According to optB88-vdW//r²SCAN+rVV10, the reaction SnCl4 → SnCl3* + Cl* on Si(100)-(2×1), with one H on each dimer atom (1.18 nm² cell) (remark: r2SCAN+rVV10 missed its lab check on barriers) has an activation barrier (from the adsorbed state) of 1.55 eV and a transition-state energy (relative to the separated reactants) of 1.05 eV.

According to RPBE//r²SCAN+rVV10, the etch step (*O)3Si(NH2) + HCl(g) → (*O)3SiCl + NH3(g) (HCl replacing NH2) on (101) surface of α-cristobalite SiO₂ with a single-silanol density of 4.9 nm⁻² (1.63 nm² surface cell) (remark: r2SCAN+rVV10 missed its lab check on barriers; a higher saddle may lie on the way; the saddle covers only a later part of the step) has an activation barrier (from the start of the path) of 0.89 eV and a transition-state energy (relative to the separated reactants) of 0.41 eV.

At the HSE06-D3(BJ)//r²SCAN+rVV10 level, the reaction Ge-H* + Si2H6 → Ge-SiH3* + SiH4 on hydrogen-passivated Si₀.₅Ge₀.₅(100)-(2×1) surface with a single H on every dimer atom (1.22 nm² supercell) (remark: r2SCAN+rVV10 missed its lab check on barriers; one random arrangement of the alloy) shows an activation barrier (from the adsorbed state) of 2.17 eV and a transition-state energy (relative to the separated reactants) of 1.62 eV.